Calculated properties

Ga4Co3Li (space group No. 47) was studied in r2SCAN meta-GGA, where its formation energy from the elements equals -0.2 eV atom⁻¹.
AlY3O6 (space group No. 36) was studied in r2SCAN meta-GGA, where its formation energy from the elements equals -3.7 eV atom⁻¹.
alpha-RbN3 (space group No. 140) was studied in r2SCAN+rVV10, where its formation energy from the elements equals -0.2 eV atom⁻¹. Experiment gives RbN3 (I4/mcm) a formation enthalpy of -0.42 kJ/mol (298 K).
Within r2SCAN meta-GGA, Ba2TiS4 (space group Pnma) is found to have a formation energy from the elements of -2.1 eV atom⁻¹.